Calculated properties

When Si substituting for Co at the coincidence interface of B20 CoSi(001) with Ta-terminated WC-type TaN(0001) (substituting on the most compressed Co site, one antisite atom per 1.54 nm², matched at 8:21 surface cells, rotated by 0°, TaN strained by -0.5% and -1.5%) is calculated with r²SCAN (remark: not checked against measurements; an idealized interface, with no sites tried inside the TaN; r2SCAN probably overstates its magnetism; the host has moments that may be an artifact; the interface was relaxed in a higher electronic state), the segregation energy from a substitutional site in bulk CoSi (negative if bound) is -0.25 eV.
We ran r²SCAN on Mn substituting for Co at the B20 CoSi(001)/O-terminated α-quartz SiO2(0001) coincidence interface (substituting for Co 3.0 Å from the interface plane, one solute atom per 1.54 nm², matched at 8:7 surface cells, rotated by 0°, SiO2 strained by 2.9% and 1.8%) (remark: not checked against measurements; an idealized interface, with no sites tried inside the SiO2; the partner has distorted; r2SCAN probably overstates its magnetism; the host has moments that may be an artifact; the interface was relaxed in a higher electronic state) and found that its segregation energy from a substitutional site in bulk CoSi (negative if bound) is -0.44 eV.
We ran r²SCAN on Mn substituting for Co at the B20 CoSi(001)/Ti-terminated TiN(111) coincidence interface (substituting on the most open Co site, one solute atom per 1.15 nm², matched at 6:15 surface cells, rotated by 0°, TiN strained by 1.5% and -2.4%) (remark: not checked against measurements; an idealized interface, with no sites tried inside the TiN; r2SCAN probably overstates its magnetism; the host has moments that may be an artifact; the interface was relaxed in a higher electronic state) and found that its segregation energy from a substitutional site in bulk CoSi (negative if bound) is -0.77 eV.